Calculated properties

At the PET-MAD-S 1.6 (machine-learned potential) level, Sc2PdAl6 (space group P-3m1) shows an atomic volume of 17.4 Å3/atom.
According to PBEsol, KMg4Sb3 (space group P4/mmm) has a minimum optical phonon frequency ω_min at the Γ point (imaginary modes negative) of 49.00 cm⁻¹.